Simulation summary

monoclinic hafnium oxide in P2<sub>1</sub>/c, #14, Zr replacing Hf next to the Cu interstitial, charge 0, spin 1/2, about C1 symmetry, nucleus: O with 3 Hf at 2.10 to 2.29 Å, 1 Cu at 2.19 Å and 1 Zr at 2.24 Å, 2.24 Å from the atom with the most spin; PBEsol on HSE06 geometries (remark: this charge is never the stable one); ¹⁷O Fermi contact term -38.8 MHz; axial component of the ¹⁷O hyperfine tensor, (A∥ − A<sub>iso</sub>)/2 -10.3 MHz; ¹⁷O C<sub>Q</sub> 1.33 MHz; atomic spin population (Voronoi partitioning) 0.075 electrons
zinc-blende cadmium telluride, H interstitial next to the H interstitial, charge 0; r²SCAN (remark: such values missed their lab check, which had only other elements); initial-state chemical shift of the Cd 3d binding energy with respect to the defect-free host, averaged over 4 atoms located 2.9 Å from the center of the defect 0.00 eV; initial-state chemical shift of the Te 3d binding energy with respect to the defect-free host, averaged over 6 atoms located 3.3 Å from the center of the defect -0.02 eV; initial-state chemical shift of the Cd 3d binding energy with respect to the defect-free host, averaged over 7 atoms located 5.4 Å from the center of the defect 0.00 eV; ΔE<sub>B</sub>(Te 3d) w.r.t. perfect bulk (initial-state approx., 1 atom, 5.7 Å from defect center) 0.01 eV
B1 lead selenide, Sb replacing Pb; HSE06; Sb–Se nearest-neighbour bond length for charge +1 2.66 Å; off-center displacement of Sb (charge state +1) 0.23 Å
Co_6 cluster on the clean m-ZrO<sub>2</sub>(-111) surface, unreacted with the surface; r2SCAN+rVV10 (remark: this method missed its lab check; the flat form isn't level); heaped or upright minus flat-lying energy difference -0.25 eV